Sn2CSi5 (Cm) by MACE-MPA-0 (machine-learned potential) -> formation energy from the elements 0.27 eV per atom
GeSiO4 (Immm) by DFT (PBE) (remark: doubtful: it includes the strain energy of another functional's geometry) -> formation energy from the elements -2.09 eV per atom
rhombohedral PbSiPAs (R3m, #160) by DFT (r2SCAN) (remark: doubtful: it includes the strain energy of another functional's geometry) -> formation energy from the elements 0.05 eV per atom
1T-tin(IV) sulfide by PBE+D3(BJ) -> formation energy from the elements -0.56 eV per atom [expt.: formation enthalpy -154 kJ/mol (298 K)]